According to r2SCAN, PdPtZnGa in F4̄3m, No. 216 has a crystal density of 12.7 g/cm^3.
At the r²SCAN+U level, Sr₂TiMoO₆ in Pmmm, No. 47 shows a partial DOS of Sr 4d states at E_F per eV and Sr atom of 0.009, a partial DOS of Ti 3d states at E_F per eV and Ti atom of 0.010, a partial DOS of Mo 4d states at E_F per eV and Mo atom of 0.40 and a partial DOS of O 2p states at E_F per eV and O atom of 0.033.
At the r2SCAN level, Hf₃GeCN in P3̄m1, No. 164 shows a spectral width of the indefinite-permittivity range of 0.00 eV and an average imaginary part of the interband relative permittivity (800–2500 nm) of 43.
At the r2SCAN level, SrRu₄P₃ in P4/mmm, No. 123 shows a partial DOS of Sr 4d states at E_F per eV and Sr atom of 0.27, a partial DOS of Ru 4d states at E_F per eV and Ru atom of 0.97 and a partial DOS of P 3p states at E_F per eV and P atom of 0.18.